First-principles data

In experiments on Ge (phase not stated), the Debye temperature is 378 K (elastic-limit (low-temperature) value, semiconducting phase). We ran PW91 on hexagonal-diamond Ge (remark: doubtful) and found that its ΘD (elastic) is 315.6 K. We ran GGA-PBEsol on ZnHgS2 (P-4m2) and found that its ΘD (elastic) is 230.6 K. When SnNbGe2 (P-4m2, No. 115) is calculated with RPBE, the ΘD (elastic) is 122.4 K. Experiment gives Si (phase not stated) a Debye temperature of 645 K (listed as high-temperature value). When R8 Si (R-3) is calculated with DFT-LDA (remark: doubtful), the ΘD (elastic) is 646.9 K. When Al4NPAs2 (Cm, No. 8) is calculated with GGA-PBE (remark: doubtful), the ΘD (elastic) is 463.4 K. When Hf3ZrN4 (Cmmm, No. 65) is calculated with GGA-PBE, the ΘD (elastic) is 519.4 K. We ran GGA-PBEsol on Cd3HgS2Se2 (Pmm2, No. 25) and found that its ΘD (elastic) is 185.0 K. Measurements on BN (P63mc) find a Debye temperature of 1400 K (wurtzite, 300 K). We ran GGA-PBEsol on wurtzite BN and found that its ΘD (elastic) is 1908 K.